Compound & Case & Method & Remark & Result \\
\hline
amorphous mixed oxide of indium, gallium and zinc in the atomic proportions 2:3:1 & O atom (bonded to 1 In and 2 Ga; to 2 In and 2 Ga without the defect; 2.19 Å from the defect) at an O vacancy holding two H (charge 0; as two H on metals; the missing O was bonded to 2 In and 2 Ga; nearest metals Ga at 2.2 Å, In at 2.3 Å, In at 2.4 Å, Ga at 2.5 Å and In at 3.4 Å) & r2SCAN & not checked against measurements; a learned potential made the glass; with the core hole its sign may differ & O 1s XPS binding energy shift (initial-state approximation) referenced to the mean of all O sites in the defect-free film -0.42 eV; initial-state ΔBE(O 1s) vs. the same atom without the defect 0.04 eV \\
H$_{2}$O$_{2}$-mediated In–O bond scission in the In$_{2}$O$_{3}$ model cluster In(OH)$_{2}$(H$_{2}$O)-OIn(OH)$_{2}$(H$_{2}$O) in water without cleavage of the etchant's O–O bond & 3 further explicit waters, etchant at 1 mol/L, a path on which the metal first binds the new group & r²SCAN-D4/SMD//B3LYP-D4 & this method missed its lab check; includes the metal's uptake of water; the metal may hold too few waters; forms with a further bridge, which can be much lower, were left out & free energy of the pre-reaction complex with respect to the isolated reactants at 25 °C -60.6 kJ mol⁻¹; ΔG at 25 °C from the separated reactants to the first transition state (In–O bond formation with hydrogen transfer) -46.8 kJ mol⁻¹; free energy at 25 °C of the intermediate with the bond unbroken and a new non-aqua ligand on the metal centre, relative to the isolated reactants -69.8 kJ mol⁻¹; Gibbs energy of the In–O cleavage transition state (TS2) at 25 °C measured from the reactants at infinite separation -32.8 kJ mol⁻¹; ΔG of the product complex vs. separated reactants (25 °C) -43.5 kJ mol⁻¹ \\